First-principles data

Task: estimate the r2SCAN on r2SCAN+rVV10 geometries result for a surface N atom (bonded to 3 Si; 2.9 Å below the surface's top heavy atom; one of 12 alike) of NH2/NH-terminated β-Si3N4(0001) with 6.0 NH2 nm⁻² and 6.0 NH nm⁻².
Answer: Bader charge of N (ground state) -2.32 e, Bader charge of N (with the core hole, counting its charge) -1.72 e and range of the initial-state N 1s shifts over the like atoms (highest less lowest) 0.19 eV

Task: estimate the r2SCAN on r2SCAN+rVV10 geometries result for an N atom (in C2H6N; bonded to 2 C, and to Si of the surface) of reacted Sn(NMe2)4 (split into C7H21N3Sn (with CH3 from the slab, with no bond to the surface) and C2H6N (on Si)) on α-cristobalite SiO2(101) slab with 4.9 Si-bound CH3 per nm² of surface (adsorbed at an areal density of 0.61/nm²) (remark: other products may be lower).
Answer: Bader charge of N (ground state) -1.58 e, Bader charge of N (with the core hole, counting its charge) -1.34 e and adsorbate's gain of Bader electrons with the core hole (which overstates the charge transfer) 0.16